Calculated properties

Calculations on chlorine interstitial migration in bulk 2H-MoS$_2$ (P6$_3$/mmc, hexagonal) (1+ charge state) with HSE06 hybrid DFT yield an energy barrier for migration within the (0 0 1) plane of 0.01 eV.
Calculations on magnesium interstitial migration in wurtzite OZn (2+ charge state) with RPA+ on r²SCAN's orbitals (remark: this method missed its lab check) yield a (0 0 1) in-plane migration barrier of 1.01 eV.
Calculations on silicon interstitial migration in CoNiSi$_4$ (P4/mmm, tetragonal) (path: the easiest) with r²SCAN on a learned potential's paths yield a migration energy barrier of 1.36 eV.
Calculations on hafnium interstitial migration in 4H-CSi (P6$_3$mc, hexagonal) (neutral charge state) with HSE06 hybrid DFT (remark: The lowest form's or the saddle's largest moves, in the smaller cell and then in HSE06, add up to over 0.8 Å, so HSE06's value is less sure) yield an energy barrier for migration within the (0 0 1) plane of 1.99 eV.
With HSE06 hybrid DFT, we obtain for the oxygen–vacancy pair moving on the nitrogen sublattice in hexagonal BN (2+ charge state) (remark: The guest and the vacancy have formal charges of one sign, so they may repel, and be kept together only by the definition; At the highest saddle the closed shell isn't the lowest electronic state; this method missed its lab check) a (0 0 1) in-plane migration barrier of 6.15 eV.
Calculations on carbon interstitial migration in rutile O$_2$Ti (4+ charge state) with RPA+ on HSE06's orbitals (remark: this method missed its lab check) yield an E$_m$ along [0 0 1] of 0.89 eV.
With HSE06 hybrid DFT, we obtain for zinc interstitial migration in rhombohedral FOY (R$\bar{3}$m, rhombohedral) (neutral charge state) an energy barrier for migration within the (0 0 1) plane of 0.90 eV.
Calculations on silicon interstitial migration in bulk 2H-Se$_2$W (neutral charge state) with r2SCAN meta-GGA (remark: this method missed its lab check) yield a (0 0 1) in-plane migration barrier of 1.35 eV.
Calculations on chlorine interstitial migration in α-quartz GeO$_2$ (1- charge state) with RPA+ on HSE06's orbitals (remark: this method missed its lab check) yield an E$_m$ along [0 0 1] of 0.16 eV.
With CCSD(T) embedded in RPA+, we obtain for nickel interstitial migration in rhombohedral AlLaO$_3$ (2+ charge state) (remark: At the highest saddle the closed shell isn't the lowest electronic state; If the spin changes on the way, to 2 unpaired electrons, the barrier in r2SCAN could be as low as 2.36 eV; If the spin changes on the way, to 2 unpaired electrons, the barrier in HSE06 could be as low as 2.08 eV; The program warned of embedding_open_shell_cut; this method missed its lab check) an E$_m$ along [1 2 $\bar{1}$] of 3.24 eV.
Calculations on bromine interstitial migration in zinc-blende GaP (1- charge state) with RPA+ on r²SCAN's orbitals (remark: The lowest form's or the saddle's largest moves, in the smaller cell and then in HSE06, add up to over 0.8 Å, so HSE06's value is less sure; not checked against measurements) yield a migration energy for three-dimensional diffusion of 1.18 eV.
With RPA+ on HSE06's orbitals, we obtain for fluorine interstitial migration in zinc-blende AsB (1- charge state) (remark: this method missed its lab check) a migration energy for three-dimensional diffusion of 0.92 eV.